Simulation summary

compound	case	method	remark	NQCC C_Q for ¹⁷O [MHz]
amorphous InGaZnO4 (cooled at 270 K/ps)	O atom (bonded to 2 In and 2 Zn; 3.48 Å from the defect) at interstitial H (charge -1; as a hydroxyl; nearest metals Ga at 2.5 Å, Zn at 2.6 Å, Zn at 2.7 Å, In at 2.7 Å and Zn at 2.8 Å)	HSE06 on r2SCAN geometries	such values missed their lab check; a learned potential made the glass; it may ionize in a larger cell; metals trap two of the electrons, and in HSE06 such forms are almost never as stable as charge +1; includes a lasting rearrangement of the glass	2.16
amorphous phase of In-Ga-Zn-O with 2:1:1 cation stoichiometry	O atom (bonded to 2 In and 1 Ga at 1.81 to 2.16 Å), defect-free, melt-quenched sample 6	HSE06 on r2SCAN geometries	such values missed their lab check; a learned potential made the glass	3.12
amorphous indium zinc oxide with an atomic In:Zn ratio of 1:5	O atom (bonded to 1 In and 3 Zn; 2.73 Å from the defect) at an O vacancy holding two H (charge 0; as two H on metals; the missing O was bonded to 1 In and 3 Zn; nearest metals Zn at 2.0 Å, Zn at 2.1 Å, In at 2.4 Å, Zn at 2.6 Å and Zn at 2.6 Å)	LAK on r2SCAN geometries	such values missed their lab check; a learned potential made the glass	2.09
amorphous In-Ga-Zn oxide (In:Ga:Zn = 1:1:2)	O atom (bonded to 1 In and 3 Zn at 1.94 to 2.25 Å), defect-free, quenched sample 1	LAK on r2SCAN geometries	such values missed their lab check; a learned potential made the glass	0.89